Simulation summary

With DFT-r2SCAN, we obtain for SrCa2O3 (P-3m1, #164) a density ρ of 4.02 g/cm³, an energy relative to competing phases of 25 meV atom⁻¹ and a cohesion energy of 5.52 eV per atom. With r²SCAN+rVV10, we obtain for In2Ga4O9 (P-3c1, #165) a density ρ of 6.85 g/cm³, an energy relative to competing phases of 44 meV atom⁻¹ and a cohesion energy of 4.90 eV per atom. Calculations on Fe13Si3 (Pm-3m, #221) with DFT-r2SCAN yield a density ρ of 7.42 g/cm³, an energy relative to competing phases of 17 meV atom⁻¹, a cohesion energy of 4.82 eV per atom and a D(EF) of 0.71 per eV per atom. Calculations on Mn4Cu2Ga2N (P4/mmm) with DFT-r2SCAN yield a density ρ of 7.22 g/cm³, an energy relative to competing phases of 38 meV atom⁻¹, a cohesion energy of 3.73 eV per atom and a D(EF) of 0.37 per eV per atom. Calculations on Ni2BiTe (P-6m2, #187) with r²SCAN+rVV10 yield a density ρ of 10.20 g/cm³, an energy relative to competing phases of 34 meV atom⁻¹, a cohesion energy of 3.79 eV per atom and a D(EF) of 0.63 per eV per atom. With DFT-r2SCAN, we obtain for orthorhombic Mn2B (Fddd) a density ρ of 7.29 g/cm³, an energy relative to competing phases of 37 meV atom⁻¹, a cohesion energy of 4.49 eV per atom and a D(EF) of 0.22 per eV per atom. Measurements on it find a density of 7.19 g/cm³ (orthorhombic, FeCrB type, single crystal, X-ray diffraction). With DFT-r2SCAN, we obtain for CdZnS2 (P-4m2, #115) a density ρ of 4.51 g/cm³, an energy relative to competing phases of 19 meV atom⁻¹ and a cohesion energy of 2.98 eV per atom. Calculations on BeGeSb2 (I-42d, #122) with DFT-r2SCAN yield a density ρ of 5.32 g/cm³, an energy relative to competing phases of 9 meV atom⁻¹ and a cohesion energy of 3.19 eV per atom.